Computed values

rVV10 gives NOF [P2_12_12_1] (4.5 GPa) (remark: doubtful: the cells may differ in a second way, such as a distortion that only some of them made, so their differences needn't come from the stated change) a calculated direct gap E_g,dir of 2.648 eV.
r2SCAN+D3(BJ)-ATM gives BaTa2O6 [C2/m] an effective mass of electrons of 1.10 m0.
r2SCAN+D3(BJ) gives LuAt3 [Cmcm] a heat of formation of -1.49 eV atom⁻¹.
r2SCAN+D3(BJ) gives AlPS4 [I222] an E − E(I-4) of 5.51 meV/atom.
r2SCAN meta-GGA predicts that Cs2PbBr4 [C2/m] (+1% isotropic strain within the (010) plane) has an energy difference ΔE with respect to the unstrained lattice of 0.667 meV/atom and a half-trace of the in-plane stress tensor (compression negative) of 0.263 GPa.
DFT-LDA gives HfSnS4 [P3m1] (-0.75% isotropic strain within the (0001) plane) a calculated direct gap E_g,dir of 1.607 eV.
AM05 gives MnPd2 [Immm] (remark: not the ground state) a calculated VBM–CBM gap of 0.00 eV.
HSE06 hybrid DFT predicts that Cs2ZnCl4 [I4/mmm] has a calculated direct gap E_g,dir of 5.024 eV, an arithmetic mean of the Voigt and Reuss shear moduli of 7.46 GPa, a Young's modulus (Voigt–Reuss–Hill average) of 19.32 GPa, a C11 of 27.03 GPa, a C12 of 7.77 GPa and a C13 of 10.68 GPa.
HSE06 hybrid DFT predicts that Sn2Pb3Si3 [Amm2] has a volume of 30.8 A^3/atom.
PBEsol+D3(BJ) predicts that Zn7Se6Te [Imm2] has an effective mass of electrons of 0.09 m0.
HSEsol gives Sc2ZrAg3 [P4/mmm] a DOS near E_F (about ±0.2 eV) of 0.714 states/eV per atom.
vdW-DF-C09 gives Ba4La2AlInO2 [I4/mmm] a calculated VBM–CBM gap of 0.00 eV.